| Compound | Symmetry | System | Theory | Remark | Result | measured |
|---|---|---|---|---|---|---|
| Ta$_{2}$Sn$_{3}$S$_{6}$Se$_{4}$ | P3m1, No. 156 | P = 1 GPa | HSE | - | calculated band-gap energy 0.00 eV | - |
| WPt$_{3}$ | Pm-3n, No. 223 | - | GGA-PBEsol | - | formation energy from the elements -0.13 eV per atom | - |
| SnSi3O6 | R3 | R3 order with 54% unlike pairs | r2SCAN+rVV10 | - | energy per atom referenced to the R3-ordered phase with 46% unlike pairs -501.4 meV atom⁻¹ | - |
| KLiTeBr$_{4}$Cl$_{2}$ | C2, No. 5 | - | GGA-PBEsol | - | G$_{VRH}$ 5.04 GPa; Young's modulus (Voigt–Reuss–Hill average) 13.35 GPa; isotropic Poisson ratio (VRH) 0.324; longitudinal wave velocity of the polycrystalline aggregate 2.424 km s⁻¹; v$_{t}$ (polycrystal) 1.238 km s⁻¹ | - |
| YNi$_{4}$Cd | F-43m, No. 216 | - | PET-OMat-S (machine-learned potential) | - | lowest optical phonon frequency at Γ (imaginary shown as negative) 124.5 cm⁻¹ | - |
| Hf$_{2}$Pt$_{2}$S$_{3}$Se$_{5}$ | P3m1, No. 156 | -2% [1-100] uniaxial strain | HSE06+D3 | - | V/N 22.4 Å3/atom | - |
| NaIn4I5 | R-3m | - | HSE | - | elastic Debye temperature θ$_{D}$ 111.7 K | - |
| Pb3SnHgTe5 | R3m | - | MACE-MPA-0 (machine-learned potential) | - | formation energy from the elements -0.33 eV per atom | - |
| sodium indate | R-3m, No. 166 | - | HSE06@PBE | - | calculated band-gap energy 3.48 eV | band gap 3.9 eV (powder) |
| MnAu$_{2}$Ga | Pmmm, No. 47 | - | HISS | - | calculated band-gap energy 0.00 eV | - |
| W$_{2}$MnPtNi$_{2}$ | P4mm, No. 99 | - | r²SCAN | not the ground state | v$_{t}$ (polycrystal) 2.450 km s⁻¹; elastic Debye temperature θ$_{D}$ 342.5 K | - |
| Lu$_{6}$PdIn$_{2}$ | P-62m, No. 189 | - | PET-OMat-S (machine-learned potential) | without LO-TO splitting | highest Γ-point phonon frequency 133 cm⁻¹ | - |